DFT results

At the hybrid DFT (HSE06) level, a Sn-on-Te substitution (SnTe) in α-As2Te3 (4i Wyckoff site, 3 As neighbours, mean distance 2.80 Å) (remark: a further charge may be stable; a charge may not be stable; this method missed its lab check) shows a lowest stable charge of -2 e. At the DD-RSH-CAM level, a La-on-Mo substitution (LaMo) in 3R-MoS2 (R3m) (remark: a charge may not be stable; this method missed its lab check) shows a lowest stable charge of -3 e. At the r2SCAN with HSE06 band edges level, Sr on Ge's site in GeSi3 (P-4m2) (an ordered alloy) (remark: a charge may not be stable; a further charge may be stable; this method missed its lab check) shows a lowest stable charge of -2 e. At the DD-RSH-CAM level, a Ti-on-C substitution (TiC) in 3C-SiC (F-43m) (remark: a lower state may be missing; this method missed its lab check) shows a lowest stable charge of 0.00 e. According to r2SCAN with HSE06 band edges, a Ti-on-Al substitution (TiAl) in Al7BN8 (Cm) (ordered compound, not a random alloy, Wyckoff site 4b, 4 × N at d_avg = 1.90 Å) (remark: a charge may not be stable; the carriers may be the host's own; this method missed its lab check) has a lowest stable charge of -2 e. At the r2SCAN+rVV10 with HSE06 band edges level, the As interstitial (As_i) in zinc-blende InP (remark: a lower state may be missing; a further charge may be stable; the guest may have taken a host atom's site) shows a lowest stable charge of 0.00 e. According to hybrid DFT (HSE06), a Ge-on-Te substitution (GeTe) in α-MoTe2 (remark: a charge may not be stable; a lower state may be missing; a further charge may be stable) has a lowest stable charge of -1 e. At the r2SCAN with HSE06 band edges level, the F interstitial (F_i) in tetragonal TiPbO3 (P4mm) (remark: a lower state may be missing; a further charge may be stable) shows a lowest stable charge of -1 e. According to hybrid DFT (HSE06), the Co interstitial (Co_i) in Al3YN4 (Cm) (chemically ordered alloy) (remark: a lower state may be missing; a further charge may be stable; a charge may not be stable; this method missed its lab check) has a lowest stable charge of -1 e. According to hybrid DFT (HSE06), a substitutional Mo dopant (MoC) in cubic diamond (C) has a lowest stable charge of -1 e. At the DD-RSH-CAM level, the Ta interstitial (Ta_i) in 2H-WSe2 (remark: a lower state may be missing; a charge may not be stable; a further charge may be stable; this method missed its lab check) shows a lowest stable charge of -2 e. According to hybrid DFT (HSE06), a N-on-O substitution (NO) in monoclinic HfO2 (P21/c) (Wyckoff position 4e, coordinated by 3 Hf and 1 O at an average distance of 2.19 Å) (remark: a further charge may be stable; not checked against measurements) has a lowest stable charge of -1 e. According to hybrid DFT (HSE06), a Zn-on-Y substitution (ZnY) in cubic Y2O3 (Ia-3) (24d site, 6-fold O coordination, mean distance 2.28 Å) (remark: the carriers may be the host's own; a charge may not be stable; a further charge may be stable; not checked against measurements) has a lowest stable charge of -3 e. At the r2SCAN+rVV10 with HSE06 band edges level, a Si-on-Zn substitution (SiZn) in cubic ZnTe (remark: a charge may not be stable) shows a lowest stable charge of -2 e. At the hybrid DFT (HSE06) level, the Ru interstitial (Ru_i) in alpha-quartz GeO2 (P3121) (remark: a lower state may be missing; a further charge may be stable; this method missed its lab check) shows a lowest stable charge of 0.00 e. According to hybrid DFT (HSE06), H on O's site in HfZrO4 (P-1) (an ordered alloy, on the 2i site with 1 Hf + 2 Zr + 1 O neighbours at a mean 2.20 Å) (remark: the carriers may be the host's own; a charge may not be stable; a further charge may be stable; this method missed its lab check) has a lowest stable charge of -1 e. At the r2SCAN with HSE06 band edges level, a Cl-on-As substitution (ClAs) in c-BAs (remark: a lower state may be missing) shows a lowest stable charge of 0.00 e. At the DD-RSH-CAM level, a vanadium-on-La substitution in A-type La2O3 (remark: a charge may not be stable; this method missed its lab check) shows a lowest stable charge of -4 e. According to r2SCAN with HSE06 band edges, Ge on Al's site in alpha-Al2O3 (R-3c) (remark: a charge may not be stable; this method missed its lab check) has a lowest stable charge of -3 e. According to hybrid DFT (HSE06), a Pd-on-Zr substitution (PdZr) in polar orthorhombic ZrO2 has a lowest stable charge of -4 e. At the r2SCAN with HSE06 band edges level, interstitial P in B-Ta2O5 (C2/c) (remark: a lower state may be missing; a charge may not be stable; a further charge may be stable) shows a lowest stable charge of -3 e. At the hybrid DFT (HSE06) level, the Ni interstitial (Ni_i) in AlSb (F-43m) (remark: a lower state may be missing; a charge may not be stable; this method missed its lab check) shows a lowest stable charge of -2 e. At the hybrid DFT (HSE06) level, the W interstitial (W_i) in diamond-cubic Ge (Fd-3m) (remark: a lower state may be missing; a further charge may be stable; this method missed its lab check) shows a lowest stable charge of 0.00 e. According to hybrid DFT (HSE06), Rh on In's site in bixbyite In2O3 (Ia-3) (on the 8a site with 6 O neighbours at a mean 2.18 Å) has a lowest stable charge of 0.00 e.